Calculated properties

| Formula | Space group | Method | Drude plasma energy ħΩ_p [eV] | rms band velocity at the Fermi level [×10⁵ m/s] | λ × ρ0 [×10⁻¹⁶ Ω m²] | Minimum plasma frequency [eV] | Highest plasma frequency ωp in any direction [eV] | Product of resistivity and electron mean free path along the most favourable axis [×10⁻¹⁶ Ω m²] |
|---|---|---|---|---|---|---|---|---|
| Pd₅Cu₄Au | P4/mmm | r2SCAN | 5.44 | 5.04 | 10.6 | 4.95 | 5.67 | 9.94 |
| hexagonal Laves phase HoOs₂ | - | r2SCAN | 4.03 | 3.25 | 10.5 | 3.66 | 4.68 | 7.75 |